{"compound": "low-density a-InGaZnO4 model with ρ = 5.24 g·cm⁻³", "system": "In atom (bonded to 5 O; 3.57 Å from the defect) at an O vacancy holding one H (charge -1; as H on metal; the missing O was bonded to 1 In, 1 Ga and 1 Zn; nearest metals Zn at 1.6 Å, Ga at 2.1 Å, In at 2.7 Å, In at 3.6 Å and In at 3.7 Å)", "method": "HSE06 on r2SCAN geometries", "remark": "such values missed their lab check, which had only other elements; a learned potential made the glass; metals trap two of the electrons, and in HSE06 such forms are almost never as stable as charge +1; includes a lasting rearrangement of the glass; the sign means little, as η is near 1", "¹¹⁵In nuclear quadrupole coupling constant (C_Q) [MHz]": -164}